## pristine CoSi2(111) terminated by a complete Si–Co–Si triple layer, surface Co atom (bonded to 7 Si, and to S of the adsorbate; 0.2 Å below the adsorbate-free surface's top heavy atom) beside intact adsorbed SOCl2, surface coverage 0.91 nm⁻²
r2SCAN on r2SCAN+rVV10 geometries results
remark: at best metastable, as a reacted form is lower
ground-state q_Bader(Co): -0.61 e
Q_Bader of Co (final state, incl. core-hole charge): -0.42 e

## bare W(110), Co atom (in C6H5CoO; bonded to 6 C, and to 3 W of the surface) of reacted CoCp(CO)2 (split into C6H5CoO (on W) and CO (on W)), coverage 0.88 per nm²
r2SCAN on r2SCAN+rVV10 geometries results
remark: other products may be lower
ground-state q_Bader(Co): 0.17 e
Q_Bader of Co (final state, incl. core-hole charge): 0.12 e
change in adsorbate Bader electron population from the ground state to the core-hole state (overestimates electron transfer): 0.99

## an extra Co atom in amorphous TiO2, charge +2, mean over cells
r2SCAN results
remark: a learned potential made the glass
Bader atomic charge of Co at the migration starting point: 1.42 e
net magnetic moment (spin) before the hop: 3 μ_B
distance from Co to its nearest atom at the start of migration: 1.98 Å
lattice strain energy of the amorphous network before the migration jump: 1.54 eV

## interstitial metal atom, Co, in a-SiN:H with hydrogen concentration of 20 at.%, charge state +3, averaged over the lowest-energy site in each cell
r2SCAN results
remark: the glass is a bond-switching model; charge or spin leaves the guest in some cells; an electronic state is unsure
Bader charge on the Co atom: 0.95 e
total spin moment M_tot: 2.5 μ_B

## trigonal Ta2N (P-31m, no. 162), cobalt dopant on a tantalum site (CoTa)
r2SCAN results
Bader charge on Co: 0.28 e
local magnetic moment on Co: 1.88 μ_B
defect relaxation volume: -3.2 Å^3
closest Co-N contact: 2.08 Å

## RuTi (Pm-3m), Co migration by the vacancy mechanism, on Ti's site, paired with a vacancy of Ti
r2SCAN results
QTAIM charge of Co in the ground-state configuration: 0.15 e
Co magnetic moment in the lowest-energy configuration: 2.18 μ_B
relaxation volume in the lowest-energy state: -9.6 Å^3
d_min(Co-Ru) in the lowest-energy configuration: 2.65 Å
d_min(Co-Ti) in the lowest-energy configuration: 2.96 Å

## one Co atom on a free-standing graphene monolayer with a divacancy and 4 substitutional N at its rim, at the relaxed adatom position
r2SCAN+rVV10 results
Bader charge on the Co atom: 1.10 e
m_Hirshfeld(Co): 1.01 μ_B
total spin moment M_tot: 1 μ_B
shortest cobalt–nitrogen distance: 1.88 Å

## clean Co(0001) surface, surface Co atom (bonded to 9 Co, and to C of the adsorbate; 0.1 Å above the adsorbate-free surface's top heavy atom; one of 2 alike) beside intact adsorbed aniline, surface coverage 1.19 nm⁻²
r2SCAN on r2SCAN+rVV10 geometries results
ground-state q_Bader(Co): 0.11 e
Q_Bader of Co (final state, incl. core-hole charge): 0.00 e
ground-state spin moment localized on Co: 1.67 μ_B
Co local magnetic moment (spin part, with core hole): 0.38 μ_B